Computed values

According to r2SCAN+rVV10, the reaction PhSH → SPh* + H* (by S-H scission, with the H going to the surface's N; PhSH = benzenethiol) on clean (100)-oriented TiN surface (1.16 nm² of surface per supercell) has a Bader charge of the reacting Ti atom at the transition state of 1.85 e, a Bader charge of the reacting N atom at the transition state of -1.75 e, a Bader charge of the reacting S atom at the transition state of -0.26 e and a Bader charge of the reacting H atom at the transition state of 0.23 e.
According to r2SCAN+rVV10, the reaction Hf(NMe2)4 → C8H23HfN4* + H* (by C-H scission; Hf(NMe2)4 = tetrakis(dimethylamido)hafnium) at a full inhibitor layer of butylphosphonic acid (bound by BuPO3H2 → PC4H10O3* + H*; 3.8 per nm²), less one molecule per cell, on bare C54-TiSi2(001) (1.57 nm² cell) (remark: the slab has a lower form) has a Bader charge of the reacting Ti atom at the transition state of 1.40 e, a Bader charge of the reacting Si atom at the transition state of -0.62 e, a Bader charge of the reacting C atom at the transition state of 0.61 e and a Bader charge of the reacting H atom at the transition state of -0.32 e.
At the r2SCAN+rVV10 level, the reaction C6H11O* + H2 → C6H12O + H* at a full inhibitor layer of 3-hexyne (bound by hexyne + H* → C6H11*; 2.7 per nm²) on amorphous TiO2 surface with an OH density of 4.1 nm⁻² (1.46 nm² of surface per supercell) (remark: one patch of a glass that a learned potential made) shows a Bader charge of the reacting Ti atom at the transition state of 2.25 e and a Bader charge of the reacting O atom at the transition state of -1.21 e.
According to r2SCAN+rVV10, the reaction TiCl4 → TiCl3* + Cl* at a full inhibitor layer of butanethiol (bound by BuSH → C4H9S* + ½ H2; 5.7 per nm²), less one molecule per cell, on bare Ru(0001) (1.57 nm² cell) (remark: the inhibitors move aside, over an unknown barrier) has a Bader charge of the reacting Ti atom at the transition state of 1.78 e and a Bader charge of the reacting Cl atom at the transition state of -0.53 e.
According to r2SCAN+rVV10, the reaction HfCl4 → HfCl3* + Cl* at a full inhibitor layer of butanethiol (bound by BuSH → C4H9S* + H*; 2.5 per nm²), less one molecule per cell, on clean (100)-oriented TiC surface (1.21 nm² of surface per supercell) has a Bader charge of the reacting Ti atom at the transition state of 1.78 e, a Bader charge of the reacting C atom at the transition state of -1.67 e, a Bader charge of the reacting Hf atom at the transition state of 2.22 e and a Bader charge of the reacting Cl atom at the transition state of -0.73 e.